Simulation summary

| formula | space group | case | theory | remark | result | experiment |
|---|---|---|---|---|---|---|
| ordered Ga$_{0.75}$Al$_{0.25}$N | P$\bar{4}$3m | - | RPBE | - | calculated electronic band gap 2.6 eV | Ga0.75Al0.25N (alloy, amorphous): optical gap 4.1 eV (film, from transmission cutoff near 300 nm, UV-visible transmission) |
| SnSi4C5 | P3m1 | +4.5% uniaxial strain along [11-20] | HSE06@PBE | - | calculated electronic band gap 1.5 eV | - |
| Ca$_2$AsVO$_6$ | I4/m | - | DFT (LDA) | - | magnetization M 0.0 μB per atom | - |
| SiGe9 | Imm2 | -1.5% biaxial strain in the (100) plane, other dimensions held | DFT-PBEsol | - | average nearest-neighbor distance ⟨d$_{NN}$⟩ 2.412 Å; shortest Si–neighbor distance in the first coordination shell 2.380 Å; maximum first-shell Si–neighbour separation r$_{max}$ 2.405 Å | - |
| PbGe | F-43m | - | DFT-PBEsol | - | mean atomic volume 31 Å^3/atom | - |
| GaAl$_5$N$_6$ | Pm | - | DFT-r2SCAN | doubtful | orientationally averaged effective hole mass (harmonic average) 0.660 m₀ | - |
| MgLi$_2$ | Fd$\bar{3}$m | - | DFT-r2SCAN | without LO-TO splitting | highest optical phonon frequency at Γ 501 cm⁻¹ | - |
| K$_2$Na$_2$H$_4$SeS$_3$ | Cm | - | HSE03 | - | calculated lowest direct bandgap 3.721 eV | - |
| WZr3Te8 | P-6m2 | - | rVV10 | without LO-TO splitting | highest optical phonon frequency at Γ 219 cm⁻¹ | - |
| PbTi$_2$HfO$_6$ | R32 | - | SevenNet-l3i5 (machine-learned potential) | without LO-TO splitting | highest optical phonon frequency at Γ 568 cm⁻¹ | - |
| PdNiGe$_2$ | Pmc2$_1$ | (001) biaxial strain, ε = -1.5% | DFT-PBEsol | - | density of states within about 0.2 eV of the Fermi energy 0.297 states/eV per atom; strain-induced change in total energy 3.684 meV per atom; direction-averaged in-plane stress σ$_{ip}$ (positive for tension) -2.381 GPa | - |
| CuGaBr4 | C2/m | -1% uniaxial strain along [010] | DFT (LDA) | - | calculated lowest direct bandgap 0.375 eV | - |